RPBE on rescaled r2SCAN geometries run on MoN [#62], S bound to the Mo vacancy, S at Mo vacancy, 5 Mo and 4 N neighbours, host N displaced off lattice sites, vacancy formation included, S2 gas and elemental Mo references (remark: not checked against measurements; the defect's cell may have distorted, which slightly raises its energy) finished: energy of solution ΔE_sol (ZPE not included) = 2.99 eV, zero-point-corrected dissolution energy (zero-point term from r²SCAN) = 3.04 eV
PBEsol on r2SCAN geometries run on TiB2 [P6/mmm], Zn on B's site, rich limits set by the pure elements or spontaneous vacancies, ignoring other compounds (remark: not checked against measurements; may not be converged with the cell's size) finished: Zn impurity formation energy in the Ti-rich limit, referenced to bulk Zn = 2.41 eV, Zn impurity formation energy in the B-rich limit, referenced to bulk Zn = 4.11 eV
PBEsol on r2SCAN geometries run on La_i in a-SiCN:H ([H] = 39 at.%), net charge +1, Fermi energy at midgap, cell average over ground-state sites (remark: not checked against measurements; the glass is a bond-switching model) finished: insertion energy relative to bulk La = -0.71 eV
DD-PBE0 on r2SCAN geometries run on an extra Ni atom in amorphous SiO2 of ordinary density, built by bond switching, charge +1, Fermi level at mid-gap, mean over cells' lowest sites (remark: not checked against measurements; the glass is a bond-switching model) finished: solution energy relative to a free Ni atom = -2.16 eV
PBEsol on r2SCAN geometries run on Mo3Al [#223], Ge_Al defect, rich limits from the elemental reference phases or the onset of spontaneous vacancy formation, neglecting secondary compound phases (remark: not checked against measurements) finished: Ge impurity formation energy in the Mo-rich limit, referenced to bulk Ge = -0.88 eV, Ge impurity formation energy in the Al-rich limit, referenced to bulk Ge = 0.08 eV
r2SCAN meta-GGA run on ScAl [#221], Pd_Sc defect (remark: not checked against measurements; may not be converged with the cell's size) finished: Pd impurity formation energy, referenced to bulk Pd and bulk Sc = -0.46 eV
RPBE on rescaled r2SCAN geometries run on Ta2N [#162], S bound to the Ta vacancy, S in V_Ta (5 Ta, 1 N nearby), displaced host N, solution energy with vacancy formation, S from H2S, H2 released, μ_Ta = elemental Ta (remark: not checked against measurements) finished: energy of solution ΔE_sol (ZPE not included) = 2.62 eV, zero-point-corrected dissolution energy (zero-point term from r²SCAN) = 2.56 eV
PBEsol on r2SCAN geometries run on MoSi2 [#139], Zr_Mo defect, rich limits from the elemental reference phases or the onset of spontaneous vacancy formation, neglecting secondary compound phases (remark: not checked against measurements; may not be converged with the cell's size) finished: Zr impurity formation energy in the Mo-rich limit, referenced to bulk Zr = 1.05 eV, Zr impurity formation energy in the Si-rich limit, referenced to bulk Zr = -0.75 eV
PBEsol on r2SCAN geometries run on divanadium nitride [P-31m, trigonal], Ag replacing N, most favorable crystallographically distinct site (remark: not checked against measurements) finished: solution energy of Ag relative to bulk Ag and N2 = 9.08 eV
r2SCAN meta-GGA run on NbC [#225], Au_C defect (remark: not checked against measurements) finished: Au impurity formation energy, referenced to bulk Au and diamond = 4.32 eV
PBEsol on r2SCAN geometries run on MoP [#187], Mn_i defect (remark: not checked against measurements) finished: heat of solution of Mn from bulk manganese = 3.79 eV
PBEsol on rescaled r2SCAN geometries run on TaN [#189], B bound to the Ta vacancy, lowest-energy Ta site, B with 2 N neighbours, incl. vacancy formation energy, μ(B) from α-B (rhombohedral), μ(Ta) from elemental Ta (remark: not checked against measurements) finished: energy of solution ΔE_sol (ZPE not included) = 3.93 eV
DD-PBE0 on r2SCAN geometries run on Ag atom inserted into amorphous Zr2Al2O7, net charge +2, Fermi energy at midgap, cell average over ground-state sites (remark: not checked against measurements; a learned potential made the glass) finished: solution energy relative to a free Ag atom = 0.79 eV
r2SCAN meta-GGA run on an extra Hf atom in amorphous Ru50Zr50, relaxed from the largest voids, mean over sites (remark: not checked against measurements; a learned potential made the glass) finished: insertion energy relative to bulk Hf = -0.18 eV
RPBE on r2SCAN geometries run on an extra Li atom in amorphous Cu50Zr50, relaxed from the largest voids, mean over sites (remark: not checked against measurements; a learned potential made the glass) finished: insertion energy relative to bulk Li = 0.69 eV, E_sol at the TS of the minimum-barrier hop (vs. bulk Li) = 1.26 eV
PBEsol on r2SCAN geometries run on Ta [#229], Li_Ta defect (remark: not checked against measurements) finished: heat of solution of Li from bulk lithium = 1.69 eV
r2SCAN+rVV10 on r2SCAN geometries run on Mo atom inserted into amorphous Y2O3, net charge +3, Fermi energy at midgap, cell average over ground-state sites (remark: not checked against measurements; a learned potential made the glass; the glass settled further in some cells) finished: insertion energy relative to bulk Mo = 0.49 eV, solution energy relative to a free Mo atom = -5.49 eV
r2SCAN meta-GGA run on Ni3Si [Pm-3m], Pd on Si's site (remark: not checked against measurements) finished: Pd impurity formation energy, referenced to bulk Pd and bulk Si = 3.00 eV
PBEsol on rescaled r2SCAN geometries run on NiAl [#221], I bound to the Al vacancy, I with 8 Ni and 6 Al neighbors, including Al vacancy formation, chemical potentials from gaseous I2 for I and the pure element for Al (remark: not checked against measurements) finished: energy of solution ΔE_sol (ZPE not included) = 4.30 eV, zero-point-corrected dissolution energy (zero-point term from r²SCAN) = 4.32 eV
optB86b-vdW on r2SCAN geometries run on Pd2Si [#189], Al_Pd defect, most favorable crystallographically distinct site (remark: not checked against measurements) finished: Al impurity formation energy, referenced to bulk Al and bulk Pd = 0.44 eV
r2SCAN meta-GGA run on HfB2 [#191], O bound to the B vacancy, O adjacent to 1 B, including the cost of creating the vacancy, H2O as O source with H2 as by-product, elemental reservoir for the removed B (remark: not checked against measurements) finished: energy of solution ΔE_sol (ZPE not included) = 4.31 eV, ZPE-corrected solution energy = 4.10 eV
optB86b-vdW on r2SCAN geometries run on HfC [Fm-3m], interstitial Ir (remark: not checked against measurements; it pushes an atom of C off its site) finished: heat of solution of Ir from bulk iridium = 8.03 eV
PBEsol on r2SCAN geometries run on Y atom inserted into amorphous W64B20N16, relaxation started from the biggest holes in the network, averaged over sites (remark: not checked against measurements; a learned potential made the glass) finished: insertion energy relative to bulk Y = -0.58 eV
HSE06 on r2SCAN geometries run on Mg atom inserted into amorphous SrTiO3, net charge +2, Fermi energy at midgap, cell average over ground-state sites (remark: not checked against measurements; a learned potential made the glass) finished: solution energy relative to a free Mg atom = -4.99 eV